Computed values

Compound & Space group & Method & Calculated electronic band gap [eV] \\
\hline
tetragonal Cd₂TeS & No. 115 & PBE0 & 1.94 \\
tetragonal Na₅Cl₄Br & No. 139 & PBEsol0 & 6.65 \\